Simulation summary

| Crystal | Case | Theory | Remark | log10 of the diffusion pre-exponential factor D0 in cm²/s, charge state +1, 100 to 400 °C |
|---|---|---|---|---|
| interstitial H in amorphous In-Ga-Zn oxide (In:Ga:Zn = 1:3:6) | 154-atom sample no. 6 | HSE06 (relaxed in HSE06) + transition-state theory with r2SCAN prefactors | a learned potential made the glass; the activation energy is too high, to judge by measurements | -1.7 |
| interstitial H in amorphous Ga-Zn oxide (Ga:Zn = 2:1) | 168-atom sample no. 1 | DD-PBE0 + transition-state theory with r2SCAN prefactors | a learned potential made the glass; the activation energy is too high, to judge by measurements | -0.4 |
| hydrogen interstitial (H_i) in low-density amorphous InGaZnO₄, density 5.53 g/cc | 168-atom sample no. 4 | HSE06 + transition-state theory with r2SCAN prefactors | a learned potential made the glass; the activation energy is too high, to judge by measurements; corrected for the glass's own relaxation | -1.3 |